Calculated properties

crystal & space group & theory & result \\
\hline
Mg$_4$NbPt$_5$ & P4/mmm, #123 & r²SCAN & principal component of the electric field gradient at the niobium site 0.88 ×10²¹ V/m²; EFG asymmetry (Nb) 0.00; size of the Nb NMR quadrupolar coupling C$_Q$ 6.82 MHz; highest pure quadrupole resonance frequency of niobium 1.14 MHz \\
Fr$_2$NaYbF$_6$ & Fm-3m, #225 & r²SCAN & average QTAIM charge of Fr 0.93 e; average QTAIM charge of Na 0.91 e; average QTAIM charge of Yb 2.29 e; average QTAIM charge of F -0.84 e \\
ZrVSi & P4/nmm & r²SCAN & absorptive part ε$_2$ of the interband dielectric function averaged from 800 to 2500 nm 34 \\
Mg$_5$AuZn$_2$ & I4/mcm, #140 & r²SCAN & electronic DOS at the Fermi energy 0.24 per eV per atom \\